Simulation summary

According to HSE06 hybrid DFT, a SnGe<sub>4</sub>C(010) slab (#8) (film thickness 7.6 Å) has an electron affinity of 4.2 eV.

At the rigid-ion Morse (force field) level, ZrTiSi<sub>2</sub>O<sub>8</sub> (#82) shows a volume of 10 Å³ per atom.

At the HSE12s+SOC level, the (110) face of Sc-Ir-Ag compound Sc<sub>2</sub>IrAg (#225) (film thickness 4.6 Å) shows a calculated band gap of 0.0 eV.

At the HSE06 hybrid DFT level, the (010) face of scandium titanium germanide ScTiGe<sub>4</sub> (#38) (film thickness 9.3 Å) shows a calculated band gap of 0.0 eV.

At the HISS+SOC level, a (001)-oriented film of Sr<sub>2</sub>NF (thickness of about 13 Å, with substitution of the outermost F by Br) shows an ionization energy of 4.6 eV.

At the HSE06 hybrid DFT level, the (100) surface of HfMoO4 (Cmmm) (6.7 Å film) shows a largest spin moment on one atom of 1.157 μB.

According to HSE06 hybrid DFT, Al substituting for Sn (site 5 of 7) in Sn<sub>7</sub>Ge<sub>6</sub>Si<sub>3</sub> (#156) (1 of 21 replaced) has a density of states within about 0.4 eV of the Fermi level of 0.067 states/eV per atom.

At the DFT (PBEsol) level, In substituting for Ga (site 2 of 3) in gallium aluminum antimonide Ga<sub>5</sub>AlSb<sub>6</sub> (#25) (1 of 10 replaced) shows a substitution energy of 0.2 eV.

According to DFT (PBEsol), the (0001) surface of Ni2Sn3 (R-3c) (10.9 Å film) has a density of states within about 0.2 eV of the Fermi level of 0.634 states/eV per atom.

At the DFT-LDA level, Fe substituting for P in wurtzite-derived Mg<sub>2</sub>PN<sub>3</sub> (1 of 6 replaced) shows a net spin moment of the cell of 1 μB and a largest spin moment on one atom of 0.700 μB.

At the DFT (PBEsol) level, Pd substituting for Si in Bi<sub>4</sub>Si<sub>3</sub>O<sub>12</sub> (#220) (1 of 6 replaced) shows a net spin moment of the cell of 2 μB and a largest spin moment on one atom of 0.655 μB.

At the r2SCAN meta-GGA level, Mn substituting for Ni (site 2 of 2) in Co-Pt-Ni-Cu compound CoPt<sub>4</sub>Ni<sub>2</sub>Cu (#99) (x_Mn = 12.5%) shows a density of states within about 0.4 eV of the Fermi level of 0.848 states/eV per atom, a spin polarisation near the Fermi level of -46.21 %, a net spin moment of the cell of 23.35 μB and a largest spin moment on one atom of 3.809 μB.

According to vdW-DF-cx, the neutral C vacancy in TiTaCN (#160) (28-atom host supercell) has a density of states within about 0.4 eV of the Fermi level of 0.383 states/eV per atom.

At the HSE06 hybrid DFT level, the Nb-W compound Nb<sub>8</sub>W (#139) shows a calculated band gap of 0.0 eV.

According to r2SCAN meta-GGA, the Co-Cu compound Co<sub>7</sub>Cu<sub>3</sub> (#156) has a lattice constant a of 2.478 Å and a lattice constant c of 20.51 Å.

At the SCAN+rVV10 level, the neutral Sr vacancy (9-fold site) in Sr<sub>5</sub>Ge<sub>2</sub>Sb (#69) (32-atom host supercell) shows a density of states within about 0.4 eV of the Fermi level of 0.316 states/eV per atom.

At the AM05 level, BaAg2Ge2 (I4/mmm) shows a density of states within about 0.4 eV of the Fermi level of 0.371 states/eV per atom.

According to HSE06 hybrid DFT, the (11-20) face of Ir-Co-Pt compound IrCo<sub>2</sub>Pt (#166) (film thickness 5.3 Å) has a calculated band gap of 0.0 eV.

According to optB88-vdW, Ca<sub>4</sub>AsP<sub>7</sub> (#8) (remark: doubtful: the cell and its end members may not have kept one structure) has an energy of mixing from CaAs2 and CaP2 in the P21/m structure of 7.584 meV/atom.

According to DFT-LDA, Ga substituting for Ge in L12 Ni3Ge (Pm-3m) (1 in 8) has a density of states within about 0.4 eV of the Fermi level of 0.774 states/eV per atom.

At the HSE06 hybrid DFT level, the (110) face of Pd-Cu-Al compound Pd<sub>4</sub>CuAl<sub>3</sub> (#123) (film thickness 8.6 Å) shows a work function of 4.7 eV.

At the rVV10 level, the platinum tantalum niobium telluride PtTaNbTe<sub>6</sub> (#8) shows a bulk modulus of 34 GPa.

At the r2SCAN meta-GGA level, Mg substituting for Ca (next to 6 Ca and 8 Pd) in Ca3LaPd4 (P4/mmm) (1 in 12) (remark: doubtful) shows a density of states within about 0.4 eV of the Fermi level of 0.368 states/eV per atom.

According to r2SCAN meta-GGA, the (110) surface of YSc4Ir5 (P4/mmm) (9.1 Å film) has a work function of 4.1 eV.